DFT-r2SCAN run on CdHg2Zn2Te5 (space group I-4m2, No. 119), (100) face, film thickness 4.5 Å finished: surface energy σ = 0.19 J/m²